Crystal  Case  Functional  Remark  Screening contribution to the Al 2p binding-energy shift with respect to the average inside the a-Al<sub>2</sub>O<sub>3</sub> without the defect [eV]
amorphous Al2O3 on amorphous InGaZnO4  Al atom (bonded to 4 O at 1.76 to 1.81 Å; 3.1 Å from the defect's centre; 1.2 Å into the amorphous Al2O3 from the interface) at an O vacancy (charge 0; 2.0 Å into the amorphous Al2O3 from the interface) in a stack  PBEsol ΔSCF on HSE06 geometries  atoms' shifts narrowly missed their lab check; one small model of the interface; includes a wider rearrangement of the stack; the frozen core made Al's shifts 12% off in test molecules  -0.08